DFT results

1. AgCrO₄Pd (space group Imma), for T = 300 K: r²SCAN+U median free path (heat carriers) 12 nm, median speed (heat carriers) 2.3 km/s, median lifetime (heat carriers) 6.5 ps
2. BLaS₃ (space group P2₁/m), for T = 300 K: r²SCAN median free path (heat carriers) 3.5 nm, median speed (heat carriers) 2.0 km/s, median lifetime (heat carriers) 1.7 ps
3. AlGeS (space group R-3m), electrons: HSE06+SOC Seebeck coefficient at 300 K (doping 1e+18 per cm³) -560 μV/K, Seebeck coefficient at 300 K (doping 1e+19 per cm³) -362 μV/K, Seebeck coefficient at 300 K (doping 1e+20 per cm³) -172 μV/K, Seebeck coefficient at 300 K (doping 1e+21 per cm³) -48 μV/K
4. BiO₅PV (space group P-1): r²SCAN+U and HSE06 static dielectric constant 12